Task: estimate the DFT (r2SCAN) result for a neutral He interstitial in Ba2Cu2CoO2S2 [I4/mmm] (36-atom cell, from the pure elements) (remark: doubtful).
Answer: E_f 1.4 eV

Q: What does hybrid DFT (HSE06) give for a neutral vacant bismuth site in AgBiCa2Se4 [P2/m, No. 10] (32-atom cell, from the pure elements) (remark: doubtful: it includes the strain energy of another functional's geometry)?
A: The E_f is 4.0 eV.